Calculated properties

Tl2HgSiSe4 (No. 121)
functional: HSE06
calculated energy gap: 1.33 eV

Te2O5 (No. 4)
functional: the study of doping limits (r²SCAN+rVV10, against HSE06's band edges)
CBM energy minus n-type Fermi-level pinning energy: 0.069 eV
p-type Fermi-level pinning energy above the valence-band maximum: 0.92 eV

MgSeO4 (No. 63)
functional: HSE06
magnetic moment per atom: 0.00 Bohr magnetons per atom

Ba3(AsO4)2 (0001) (No. 166)
functional: r2SCAN
electron affinity (semilocal DFT): -0.29 eV
semilocal ionization energy: 4.88 eV